Simulation summary

- rhombohedral FeAlO3 (space group R3c): r2SCAN+U misfit strain for the best symmetry-preserving match to Co(0001) 0.4 %